Simulation summary

Calculations on orthorhombic Ti5Cu in Cmmm with r²SCAN yield a mean density of states in a window of roughly ±0.2 eV centred on E_F of 1.365 states/eV per atom.

With HSE, we obtain for orthorhombic Fr2CuAgTiS4 in C222 (uniaxial [010] strain of +2%, laterally clamped) a computed energy gap of 2.49 eV.

With ωB97X, we obtain for orthorhombic Zn2CdHgS3Se in Amm2 a volume per atom of 23.4 Å3/atom.

With HSE, we obtain for tetragonal ordered Fe2Sb0.75As0.25 in I4mm a net magnetization of 2.00 μ_B/atom.

With HSE, we obtain for ZrPtS3Te in P3m1 (remark: doubtful: it includes the strain energy of another functional's geometry) an E_form of -0.88 eV/atom.

Calculations on tetragonal SnTi2CGe2 in I-4m2 (at the lattice parameters of SnSi2CGe2) with GGA-PBEsol yield a lowest optical phonon frequency at Γ (imaginary shown as negative) of -30.84 cm^-1.

With GGA-PBEsol, we obtain for rhombohedral Zn2Ga3AlO8 in R-3m (under biaxial strain of +1.5% in the (0001) plane) a lowest optical phonon frequency at Γ (imaginary shown as negative) of 131.3 cm^-1, an average electronic part of the relative permittivity of 4.102, a n_avg (long-wavelength limit, mean over directions) of 2.025 and a linear birefringence (e-ray index minus o-ray index) of -0.038.

With LDA, we obtain for CsCl3 in R-3m (remark: doubtful) a hole eff. mass (directional harmonic avg.) of 2.253 mₑ.

Calculations on HfRu2P2 in I4/mmm with r²SCAN yield a mean density of states in a window of roughly ±0.2 eV centred on E_F of 0.334 states/eV per atom, a polarization-averaged intraband plasma energy of 5.026 eV, an unscreened plasma energy in the basal plane of 4.476 eV, a ħω_p,c of 5.976 eV, a mean ρ_0 × λ over crystal directions of 13.08 10⁻¹⁶ Ω m² and a (ρλ)_ab of 15.49 10⁻¹⁶ Ω m².

With GGA-PBEsol, we obtain for BSiAsN4 in R3 (remark: doubtful: two programs disagree under PBEsol) a computed energy gap of 3.59 eV.

With HSE12, we obtain for VFeF6 in R-3 (-2% biaxial strain in the (0001) plane) (remark: doubtful) a computed energy gap of 3.54 eV.

With GGA-PBEsol, we obtain for monoclinic Al2BiSbTe4 in P2/m a mean density of states in a window of roughly ±0.2 eV centred on E_F of 0.483 states/eV per atom, a G_H of 17.86 GPa, an aggregate Young's modulus Y (VRH) of 48.40 GPa, a Poisson's ratio (Voigt–Reuss–Hill average) of 0.355, a longitudinal wave velocity of the polycrystalline aggregate of 3.406 km s⁻¹ and a polycrystalline transverse sound velocity of 1.615 km s⁻¹.

With vdW-DF3-opt2, we obtain for V2AlC in R3m a mean density of states in a window of roughly ±0.2 eV centred on E_F of 0.542 states/eV per atom and an average Fermi velocity of 3.192 10⁵ m/s.

With PET-OMat-S (machine-learned potential), we obtain for tetragonal Mg2Mn2SeTe3 in P-4m2 (remark: not the ground state) a volume per atom of 31.6 Å3/atom.

With SOGGA, we obtain for orthorhombic VTi3C2Si2 in Pmm2 a mean density of states in a window of roughly ±0.2 eV centred on E_F of 0.631 states/eV per atom.

With SG4, we obtain for rhombohedral MgCdZn3Te5 in R3m a volume per atom of 30.1 Å3/atom.

With DSH, we obtain for tetragonal Bi2O2Se in I4/mmm a computed energy gap of 1.22 eV.

Calculations on tetragonal ordered AlZr0.5Ti0.5 in P4mm with PET-OMAD-S (machine-learned potential) yield an E_form of -0.19 eV/atom.

With r²SCAN, we obtain for triclinic InBiTa2O8 in P-1 (+1.6% (001) biaxial strain, out-of-plane dimension fixed) a lowest optical phonon frequency at Γ (imaginary shown as negative) of 45.56 cm^-1.

Calculations on triclinic RbCdPBr3Cl3 in P1 with HSE (remark: doubtful) yield a hole eff. mass (directional harmonic avg.) of 5.360 mₑ.

Calculations on tetragonal LiGdPtGe2 in I-4m2 with HSE yield a net magnetization of 1.43 μ_B/atom.

Calculations on orthorhombic Hf2TiCN2 in Imm2 with PBEsol+DMFT yield a largest screened d-shell local moment in the paramagnetic phase of 0.091 Bohr magnetons, an instantaneous d-shell moment (maximum over sites) of 1.451 Bohr magnetons and a QP mass enhancement of 1.092.

With PET-OMat-S (machine-learned potential), we obtain for hexagonal NbRuSi in P-6m2 (under biaxial strain of +2% in the (10-10) plane) a lowest optical phonon frequency at Γ (imaginary shown as negative) of 113.0 cm^-1.

Calculations on rhombohedral Mg2Pb5S4Se3 in R3m with LDA (remark: doubtful: it includes the strain energy of another functional's geometry) yield an E_form of -0.80 eV/atom.